First-principles data

Q: What does r2SCAN+rVV10 give for fcc Pt(100) on top of fcc Th(100), fit 2?
A: The work of separation is 5.21 J/m², the shortest distance across is 2.65 Å and the contact potential is 2.25 eV.

Q: What does r2SCAN+rVV10 give for cubic SrTiO₃(110) on top of CaFe2O4-type SrY₂O₄(001)?
A: The work of separation is 1.93 J/m², the shortest distance across is 1.91 Å and the interface dipole is 0.807 eV.

Q: What does r2SCAN+rVV10 give for the interface between Nb(110) and LaAlO₃(101̄4) (remark: this method failed a lab check: a work of adhesion's change between two substrates)?
A: The work of separation is 1.98 J/m², the work of adhesion (at most twice the metal's surface energy) is 1.98 J/m² and the contact angle is 102 degrees.

Q: What does r2SCAN+rVV10 give for orthorhombic AlInN₂(100) [wurtzite (11-20)] on top of cuprite Cu₂O(111)?
A: The work of separation is 2.01 J/m², the shortest distance across is 1.77 Å and the interface dipole is 0.586 eV.

Task: estimate the r2SCAN+rVV10 result for hexagonal K₃Sb(0001) on top of trigonal SrMg₂As₂(0001).
Answer: work of separation 0.480 J/m², shortest distance across 2.82 Å and interface dipole -1.70 eV

Q: What does r2SCAN+rVV10 give for cubic Cu₃VS₄(110) on top of tetragonal CuGaSe₂(110)?
A: The work of separation is 0.724 J/m², the shortest distance across is 2.30 Å and the interface dipole is -0.339 eV.

Q: What does r2SCAN+rVV10 give for R-3m NaErS2(10-14) on P-3m1 Ag2BaS2(0001), fit 3?
A: The work of separation is 0.827 J/m², the shortest distance across is 2.54 Å and the interface dipole is -0.269 eV.

Q: What does r2SCAN+rVV10 give for P6322 Ni3N(11-21) on I4/mmm TiAl3(101)?
A: The work of separation is 4.16 J/m², the shortest distance across is 1.95 Å and the contact potential is 0.678 eV.

Task: estimate the r2SCAN+rVV10 result for Im-3m Ta(110) on Pnma Sb2Se3(100) (remark: this method failed a lab check: work of separation).
Answer: work of separation 2.57 J/m²

Task: estimate the r2SCAN+rVV10 result for rutile RuO₂(110) on top of tetragonal PdS(101) (remark: this method failed a lab check: work of separation).
Answer: work of separation 1.31 J/m²

Task: estimate the r2SCAN+rVV10 result for orthorhombic CaZrO₃(100) on top of trigonal MgAl₂C₂(101̄1).
Answer: work of separation 2.06 J/m², shortest distance across 1.78 Å and interface dipole -0.291 eV

Task: estimate the r2SCAN+rVV10 result for trigonal La₂O₂Se(0001) on top of rock-salt TbN(100).
Answer: work of separation 1.32 J/m², shortest distance across 2.24 Å and interface dipole -0.126 eV